* SnInSb in No. 160: LDA calculated band gap Eg 0.00 eV
* Fe5Ge in No. 164: HSE06 calculated band gap Eg 0.00 eV
* SnAgFrCl4F2 in No. 5: r2SCAN+SOC (remark: doubtful) directionally averaged hole effective mass (harmonic mean) 4.036 m_e
* ZrO2, slab model of the (110) surface, about 7 Å thick, with hafnium in place of the outermost zirconium: PBEsol ionisation energy 6.04 eV
* ZnCdMg2S4 in No. 121: HSE06 calculated largest gap near EF 3.441 eV, calculated gap between the highest occupied and lowest unoccupied levels 3.441 eV
* Rh2IrTi3 in No. 123, (101) surface, 8.4 Å thick: PBEsol near-Fermi-level density of states (DOS, window half-width ≈ 0.2 eV) 0.770 states/eV per atom
* Ta2C in No. 162, (10-10) surface, 12.4 Å thick: HSE06 (remark: doubtful: it includes the strain energy of another functional's geometry) γ_surf 3.61 J/m²
* Al3CuRu2 in No. 129, neutral aluminum vacancy (8-fold site), supercell of 24 atoms: HSE06 near-Fermi-level density of states (DOS, window half-width ≈ 0.4 eV) 0.254 states/eV per atom
* NbCrSr2O6 in No. 12, neutral strontium vacancy, 30-atom simulation cell, with respect to the elemental phases: PBEsol (remark: not the ground state) formation energy E_f 5.63 eV
* RuV2, slab model of the (0001) surface, ~13 Å thick ({111} of the parent cubic lattice), outermost V replaced by Cr: HSE06 vacuum work function 4.45 eV
* InAg3 in No. 194, (10-10) surface, 10.2 Å thick: SCAN+rVV10 (remark: doubtful: it includes the strain energy of another functional's geometry) γ_surf 0.93 J/m²
* TiZrHf2O8 in No. 12, neutral oxygen vacancy (next to 1 Hf, 1 Ti and 1 Zr), supercell of 36 atoms: HSE06 calculated largest gap near EF 3.324 eV, calculated gap between the highest occupied and lowest unoccupied levels 0.641 eV
* AlCu3Ti2 in No. 194, (10-10) surface, 8.5 Å thick: r2SCAN ⟨dNN⟩ 2.514 Å, film thickness t from the outermost nuclear positions 7.152 Å, shortest interatomic contact 2.346 Å
* Ga6PdCe in No. 123: PBEsol near-Fermi-level density of states (DOS, window half-width ≈ 0.4 eV) 1.469 states/eV per atom
* PdCr2Te6 in No. 162, ultrathin sheet, layer count 2: vdW-DF-C09 near-Fermi-level density of states (DOS, window half-width ≈ 0.2 eV) 0.460 states/eV per atom, DOS spin polarization near EF 28.83 %, largest on-site spin moment 2.789 Bohr magnetons
* SnCd2GeAs4 in No. 121: r2SCAN cell parameter a 5.905 Å, c 12.29 Å, density ρ 5.545 g cm⁻³, ⟨dNN⟩ 2.531 Å, shortest interatomic contact 2.466 Å
* Ba4Au3 in R-3m, (10-11) surface, 9.4 Å film: PBEsol near-Fermi-level density of states (DOS, window half-width ≈ 0.2 eV) 0.974 states/eV per atom
* Ti2C in R-3m, F substituting for C, 1 in 12: LDA near-Fermi-level density of states (DOS, window half-width ≈ 0.4 eV) 0.714 states/eV per atom
* Ti2Zr2C3 in No. 12: PET-OMat-S (machine-learned potential) Hill-averaged shear modulus GH 124.5 GPa, polycrystalline Young's modulus (Hill) 299.3 GPa, ν (Hill average) 0.202, polycrystalline longitudinal elastic wave velocity vl 7.755 km s⁻¹, polycrystalline transverse sound velocity 4.740 km s⁻¹, θD^el 655.3 K
* AlGaSe3 in No. 9: PET-OMat-S (machine-learned potential) incompressibility 27 GPa
* MoTiC, slab model of the (110) surface, about 8 Å thick, with vanadium in place of the outermost titanium: r2SCAN near-Fermi-level density of states (DOS, window half-width ≈ 0.2 eV) 0.673 states/eV per atom
* cotunnite (PbCl2), (110) surface, 5.4 Å thick: LDA (remark: doubtful: it includes the strain energy of another functional's geometry) γ_surf 0.32 J/m²
* AlGa2Pt4Sr in No. 166, sodium substituting for strontium, 1/4 substitution: mBEEF (remark: doubtful: it includes the strain energy of another functional's geometry) substitutional energy 1.86 eV
* In5N3P2 in No. 160, (11-20) surface, 5.6 Å thick: r2SCAN+D3(BJ)-ATM ionisation energy 5.19 eV
* FeIrCaGe2 in No. 119, (100) surface, 8.1 Å thick: PBEsol near-Fermi-level density of states (DOS, window half-width ≈ 0.2 eV) 0.763 states/eV per atom, DOS spin polarization near EF -27.63 %, largest on-site spin moment 2.216 Bohr magnetons
* Al2SiTe in No. 122: mBEEF (remark: doubtful) average electron effective mass 0.37 m_e
* YLaAsSb in No. 160, (11-20) surface, 4.3 Å thick: PBEsol ionisation energy 4.14 eV
* K2TeBr4I2 in No. 12: HISS calculated direct gap Eg,dir 2.954 eV
* CuCo3Pd4O8 in No. 166: CHGNet 0.3.0 (machine-learned potential) atomic volume 10.9 Å3/atom
* CuGe2P3 in No. 44, neutral copper vacancy, supercell of 30 atoms: r2SCAN average displacement of first-nearest-neighbor atoms away from the defect site -0.102 Å, maximum host-atom displacement 0.123 Å
* V5Si3 in No. 140: PBEsol E_f -0.64 eV atom⁻¹; vs experiment: formation enthalpy -393 kJ/mol (298 K)
* Cu3Pt2 in No. 84: WC near-Fermi-level density of states (DOS, window half-width ≈ 0.2 eV) 0.581 states/eV per atom